When a neutral boron monovacancy (next to 3 N) in B5N4P (No. 44) (70-atom cell) is calculated with r²SCAN (remark: doubtful: the result may have an error that comes from the set-up or the analysis), the mean outward shift of the defect site's first shell of neighbours is 0.200 Å.
We ran r²SCAN on a neutral strontium monovacancy in CuPd4Sr2Si3 (No. 115) (30-atom cell) and found that its mean outward shift of the defect site's first shell of neighbours is -0.080 Å and its largest shift of a host atom is 0.595 Å.
We ran r²SCAN on a neutral oxygen monovacancy (next to 1 Co, 1 Fe and 2 Ni) in NiFeCoO4 (No. 74) (28-atom cell) and found that its mean outward shift of the defect site's first shell of neighbours is -0.034 Å and its largest shift of a host atom is 0.149 Å.
We ran r²SCAN on a neutral platinum monovacancy in Pd3Pt3Ti2 (No. 194) (48-atom cell) and found that its mean outward shift of the defect site's first shell of neighbours is -0.054 Å and its largest shift of a host atom is 0.094 Å.
When neutral antimony on the calcium site in InPd4Ca2Sb3 (No. 115) (30-atom cell) is calculated with r²SCAN, the mean outward shift of the defect site's first shell of neighbours is -0.003 Å and the largest shift of a host atom is 0.190 Å.
When a neutral La vacancy in La2Sc2Bi2P (I4/mmm) (35-atom cell) is calculated with r²SCAN, the mean outward shift of the defect site's first shell of neighbours is -0.021 Å and the largest shift of a host atom is 0.275 Å.
We ran PBEsol on a neutral nickel monovacancy in NiCo2Fe5 (No. 139) (32-atom cell) and found that its mean outward shift of the defect site's first shell of neighbours is -0.096 Å and its largest shift of a host atom is 0.096 Å.
We ran r²SCAN on a neutral Ta-on-W antisite (8-fold site) in Ta5W4Pd (P4/mmm) (40-atom cell) and found that its mean outward shift of the defect site's first shell of neighbours is 0.027 Å and its largest shift of a host atom is 0.027 Å.
We ran r²SCAN on a neutral niobium monovacancy in Nb2Zr3Ge3 (No. 193) (32-atom cell) and found that its mean outward shift of the defect site's first shell of neighbours is -0.020 Å and its largest shift of a host atom is 0.057 Å.
We ran r²SCAN on a neutral Cu vacancy (site 2 of 2) in LaPd6Cu6 (C2/m) (26-atom cell) and found that its mean outward shift of the defect site's first shell of neighbours is -0.026 Å and its largest shift of a host atom is 0.076 Å.
We ran r²SCAN on a neutral Nb vacancy (next to 3 C and 3 N) in HfNbCN (P3m1) (32-atom cell) and found that its mean outward shift of the defect site's first shell of neighbours is 0.088 Å and its largest shift of a host atom is 0.123 Å.
We ran r²SCAN on a neutral niobium monovacancy in Nb2SrKO6F (No. 71) (44-atom cell) and found that its mean outward shift of the defect site's first shell of neighbours is -0.273 Å and its largest shift of a host atom is 1.695 Å.
When a neutral Al vacancy (14-fold site) in LuFe4Al8 (I4/mmm) (26-atom cell) is calculated with r²SCAN, the mean outward shift of the defect site's first shell of neighbours is -0.012 Å and the largest shift of a host atom is 0.157 Å.
When a neutral W-on-Pt antisite in W2CoPt (I4/mmm) (36-atom cell) is calculated with r²SCAN, the mean outward shift of the defect site's first shell of neighbours is 0.011 Å and the largest shift of a host atom is 0.047 Å.
When neutral hafnium on the palladium site in Al2Ni3PdHf2 (No. 156) (32-atom cell) is calculated with r²SCAN, the mean outward shift of the defect site's first shell of neighbours is 0.071 Å and the largest shift of a host atom is 0.233 Å.
We ran r²SCAN on a neutral lanthanum monovacancy (site 3 of 5) in InY3La12 (No. 123) (32-atom cell) and found that its mean outward shift of the defect site's first shell of neighbours is -0.068 Å.
When a neutral nickel monovacancy (site 1 of 5) in ordered Ni2Ge0.75Si0.25 (No. 44) (36-atom cell) is calculated with r²SCAN, the mean outward shift of the defect site's first shell of neighbours is -0.070 Å and the largest shift of a host atom is 0.294 Å.
When a neutral sulfur monovacancy (site 3 of 5) in Zn3Cd4S5Te2 (No. 160) (42-atom cell) is calculated with r²SCAN, the mean outward shift of the defect site's first shell of neighbours is 0.065 Å and the largest shift of a host atom is 0.910 Å.
We ran r²SCAN on a neutral hydrogen monovacancy in K2HF (No. 166) (52-atom cell) and found that its mean outward shift of the defect site's first shell of neighbours is 0.075 Å and its largest shift of a host atom is 0.076 Å.
When a neutral yttrium monovacancy in GaIr3Y2 (No. 166) (24-atom cell) is calculated with r²SCAN, the mean outward shift of the defect site's first shell of neighbours is -0.042 Å and the largest shift of a host atom is 0.618 Å.
We ran r²SCAN on neutral tellurium on the yttrium site (11-fold site) in AlY6Te2 (No. 189) (27-atom cell) and found that its mean outward shift of the defect site's first shell of neighbours is -0.032 Å and its largest shift of a host atom is 0.918 Å.
When a neutral tantalum monovacancy (next to 12 Co, 2 Nb and 2 Ta) in Co8NbTa2Ti (No. 25) (24-atom cell) is calculated with r²SCAN, the mean outward shift of the defect site's first shell of neighbours is -0.054 Å and the largest shift of a host atom is 0.242 Å.
When a neutral magnesium monovacancy (site 2 of 3) in Y3Mg5 (No. 65) (32-atom cell) is calculated with r²SCAN, the mean outward shift of the defect site's first shell of neighbours is -0.112 Å and the largest shift of a host atom is 0.196 Å.
We ran r²SCAN on a neutral germanium monovacancy in Ag3GeS4 (No. 121) (32-atom cell) and found that its mean outward shift of the defect site's first shell of neighbours is -0.246 Å and its largest shift of a host atom is 0.276 Å.
We ran r²SCAN on a neutral Na vacancy in NaMnO4 (P21/c) (24-atom cell) and found that its mean outward shift of the defect site's first shell of neighbours is 0.060 Å and its largest shift of a host atom is 0.453 Å.
When a neutral nitrogen monovacancy (next to 4 Hf and 2 Sc) in Hf5Sc3N8 (No. 166) (32-atom cell) is calculated with r²SCAN, the mean outward shift of the defect site's first shell of neighbours is 0.041 Å and the largest shift of a host atom is 0.059 Å.
We ran r²SCAN on a neutral platinum monovacancy (site 3 of 5) in PdPt14Mn (No. 123) (32-atom cell) and found that its mean outward shift of the defect site's first shell of neighbours is -0.063 Å and its largest shift of a host atom is 0.091 Å.
We ran r²SCAN on neutral copper on the tin site in SnCuAg2Se4 (No. 82) (32-atom cell) and found that its mean outward shift of the defect site's first shell of neighbours is -0.201 Å and its largest shift of a host atom is 0.205 Å.
We ran r2SCAN+rVV10 on a neutral Se vacancy (site 2 of 2) in Pt4SSe2Te5 (P3m1) (36-atom cell) and found that its mean outward shift of the defect site's first shell of neighbours is 0.044 Å and its largest shift of a host atom is 0.112 Å.
When a neutral tellurium monovacancy (site 1 of 2) in ordered Sc3SiTe1.5Se0.5 (No. 2) (36-atom cell) is calculated with r²SCAN, the mean outward shift of the defect site's first shell of neighbours is -0.011 Å and the largest shift of a host atom is 0.050 Å.
When a neutral oxygen monovacancy (site 5 of 6) in Zn4CdMgO6 (No. 6) (24-atom cell) is calculated with HSE06, the mean outward shift of the defect site's first shell of neighbours is -0.062 Å and the largest shift of a host atom is 0.174 Å.
We ran r²SCAN on a neutral titanium monovacancy (6-fold site) in Al2Nb2Ti3C3 (No. 166) (40-atom cell) and found that its mean outward shift of the defect site's first shell of neighbours is 0.076 Å and its largest shift of a host atom is 0.077 Å.